According to HSE12s+SOC, TiAuIn2 (P4/mmm) (-3.6% uniaxial strain along [001], other dimensions held) (remark: without LO-TO splitting) has a top zone-centre optical mode of 257 cm^-1.
According to WC, Ag$_{2}$AlInMgSr (C2/m) has a calculated bandgap energy of 0.00 eV.